Task: estimate the PBEsol result for CdZnS2 [P-4m2] (remark: doubtful: the k-mesh, or the interpolation on it, may be too coarse).
Answer: static dielectric constant 9.6

Task: estimate the PBE result for orthorhombic Ge1 Li8 O8 Ti1 [Amm2] (fixed Li8SiGeO8 cell) (remark: doubtful).
Answer: directionally averaged hole effective mass (harmonic mean) 2.318 m0

Q: What does GFN1-xTB (tight binding) give for SnSi3CGe3 [Pm]?
A: The theoretical band-gap energy is 0.00 eV.

Task: estimate the r2SCAN result for monoclinic Al3 In1 N4 [Cm] (-3% [010] uniaxial strain).
Answer: unit-cell edge length a 11.85 Å, lattice constant b 3.106 Å, lattice constant c 5.625 Å, crystallographic density Dx 4.574 g/cm³, nearest-neighbor distance averaged over all atoms 1.906 Å and shortest center-to-vertex distance in the N coordination polyhedron 1.850 Å